First-principles data

- Mn_Si substitutional defect at the coincidence-site interface of B20-type CoSi(001) and Ti-terminated TiN(111), lowest-energy site, one solute atom per 1.15 nm², 6:15 surface unit cell match, twist angle 0°, TiN strain 1.5% and -2.4%: r2SCAN (remark: an idealized interface, with no sites tried inside the TiN; r2SCAN probably overstates its magnetism; the host has moments that may be an artifact; the interface was relaxed in a higher electronic state) smallest Mn-Co spacing around the Mn solute 2.41 angstrom, smallest Mn-Si spacing around the Mn solute 2.48 angstrom, smallest Mn-Ti spacing around the Mn solute 2.85 angstrom, net Bader charge of the Mn solute 0.45 e, Hirshfeld-partitioned magnetic moment of solute Mn 3.38 μ_B, Voronoi volume of the Mn solute 13.1 Å^3